DFT results

compound	symmetry	system	theory	W_ad on α-Al2O3(0001) (r2SCAN) [J m⁻²]
TaRe	Pm-3m, No. 221	partner: sapphire(0001)	DFT (r2SCAN)	2.90